DFT results

Task: estimate the r2SCAN+rVV10 result for a free-standing (110) film of 6 cation layers cut from rutile (P42/mnm) TiO2 (2×1 cell, bare, doped with 2 Sc for Ti and 1 O vacancy per 38 Å² cell, dopants in the middle layers) (remark: not checked against measurements).
Answer: solution energy (taking up bixbyite Sc2O3 and giving off rutile TiO2) 1.186 eV per Sc and magnitude of the change in the vacuum-level step ΔE_vac due to doping 0.10 eV